Formula & Symmetry & Theory & Colour CIELAB (L*) & Colour CIELAB (a*) & Colour CIELAB (b*) & Colour CIELAB (C*) \\
\hline
Y3Cu2Au & P4/mmm & r2SCAN & 69 & 9 & 12 & 15 \\